1. otherwise H-covered Si(110), band of the Si-Si stretch of SiH2 bonded to two Si (mixed with the Si-Si stretch of SiH3 bonded to Si; motion of the slab's own bonds; one mode per cell) at the reacting site before the step Si2H5* → SiH* + SiH4(g) (at two bonded surface atoms (Si-Si2H5 and Si-H)), 1.3 nm² cell: r²SCAN+rVV10 d_avg of the bonds involved in the stretching mode 2.353 Å, Cartesian harmonic force constant k coupling the two atoms along their bond 8.2 eV/Å²
2. alpha-cristobalite SiO2 (101) surface carrying 4.9 × 10¹⁴ single silanols/cm², band of the Hf-Cl stretch of Cl bonded to Hf (the lower in wavenumber of 2 such; one mode per cell) at the reacting site after the step O-HfCl3* + N2H4 → O-HfCl2(NHNH2)* + HCl (earlier: HfCl4 binds at O-H and loses Cl as HCl), 1.6 nm² surface cell: rev-vdW-DF2 (remark: the product may have lower forms) d_avg of the bonds involved in the stretching mode 2.422 Å